Calculated properties

zinc-blende GaP (space group F-43m), interstitial P, charge +1, atom: Ga with 3 P at 2.22 to 2.26 Å, 2.2 Å from the defect
functional: r²SCAN
ground-state partial charge on gallium from Bader analysis: 0.72 e
shift in the QTAIM atomic charge of Ga from its value in the defect-free crystal: -0.08 e

zinc-blende gallium arsenide, silicon at the arsenic position adjacent to silicon at the gallium position (SiAs–SiGa), charge 0, C3v symmetry, local vibrational mode: the 3rd highest of 4, 2-fold degenerate
functional: PBEsol at r2SCAN's lattice
harmonic frequency calculated in the 64-atom host supercell with one k-point: 352 cm-1

wurtzite Al0.67Sc0.33N with Y on 2.08% of the cation sites, stress-free, one quasi-random Al31Sc16YN48 cell, uniform polarization reversal through the layered hexagonal structure
functional: PBEsol
remark: not checked against measurements
energy barrier for polarization reversal: 56.6 meV per formula unit
ΔE(reversed − initial), same dopant site occupancy: 3.9 meV per formula unit

the aqueous cleavage of the Si-N bond of SiH(NH2)2-NHSiH3 (a cluster model of hydrogen-rich nitride or polysilazane) by H3PO4, 3 further explicit waters, etchant at 1 mol/L, associative path
functional: r2SCAN-D4/SMD//B3LYP-D4
remark: this method missed its lab check
G(INT3, adduct) − G(separated reactants) at 25 °C: -54.9 kJ/mol
ΔG for forming the fourth intermediate, an adduct, from the isolated reactants at 25 °C: -86.6 kJ/mol
G(TS5, Si–N cleavage) − G(separated reactants) at 25 °C: -68.3 kJ/mol
relative free energy of the product complex (PC) at 25 °C, with the sum of the isolated reactants set to zero: -105.4 kJ/mol

lanthanum-doped wurtzite AlN (16.7% of cation sites), stress-free, one quasi-random Al40La8N48 cell
functional: r2SCAN+rVV10
remark: not checked against measurements
a: 3.245 angstrom
lattice constant c: 5.192 angstrom

a-GaZnO (Ga:Zn = 2:1), O atom (bonded to 2 Ga and 1 Zn at 1.80 to 2.03 Å), defect-free, quenched sample 2
functional: r²SCAN
remark: such values missed their lab check; a learned potential made the glass
¹⁷O quadrupole coupling C_Q (eQV_zz/h): 3.84 MHz
electric-field-gradient (EFG) asymmetry η: 0.65

Sr–Sn pair (neutral atoms, isolated), lowest electronic state found, head-on collision, by centre-of-mass energy
functional: scalar-relativistic Hartree-Fock
remark: not checked against measurements
turning-point distance for a collision energy of 1 eV: 2.490 angstrom
turning-point distance for a collision energy of 3 eV: 2.297 angstrom
turning-point distance for a collision energy of 10 eV: 1.926 angstrom
turning-point distance for a collision energy of 30 eV: 1.575 angstrom
turning-point distance for a collision energy of 100 eV: 1.226 angstrom
turning-point distance for a collision energy of 300 eV: 0.944 angstrom

polar Pca2₁ Hf0.5Zr0.5O2 containing Mg on 3.12% of cation sites together with compensating O-site vacancies on 1.56% of O sites, (111) film at -3% biaxial strain, one quasi-random Zr16Hf15MgO63 cell, single domain, axis 1 the long one and 3 along the polarization as counted from fluorite
functional: r²SCAN
remark: not checked against measurements
e33: -1.95 C m⁻²
e31: -1.10 C m⁻²
e32: -1.82 C m⁻²
e15: -0.17 C m⁻²
e24: 0.79 C m⁻²